Computed values

- Nb3Mn5Co3Al (space group P3m1), neutral Nb-on-Mn antisite (next to 3 Co, 3 Mn and 6 Nb), 36-atom cell: PBEsol avg. 1NN radial relaxation around the defect (+ outward, − inward) 0.070 Å, largest displacement magnitude among host-lattice atoms 0.106 Å
- iodine (space group P2/c), neutral single vacancy (site 1 of 2), 32-atom cell: rVV10 avg. 1NN radial relaxation around the defect (+ outward, − inward) -0.090 Å, largest displacement magnitude among host-lattice atoms 0.280 Å